LDA on r2SCAN+rVV10 geometries gives an unsupported 6-cation-layer HfO2 (010) slab cleaved from the centrosymmetric orthorhombic Pbcn phase (indexed on a 4.9 × 5.7 × 5.2 Å cell, with 2 H2O taken up on each face per 25 Å² cell) (remark: not checked against measurements; it may have no barrier to the lower form; only metastable) an energy above the monoclinic bulk (space group P21/c), with H2O referenced to the free molecule at 0 K of 50.5 meV per cation.
r2SCAN+rVV10 gives a free-standing (001) slab of monoclinic (P21/c) Hf0.5Zr0.5O2 with 2 cation layers (Hf and Zr in alternate planes, with 2 H2O taken up on each face per 27 Å² cell) (remark: not checked against measurements) an energy above the monoclinic bulk (space group P21/c), with H2O referenced to the free molecule at 0 K of -46.5 meV per cation.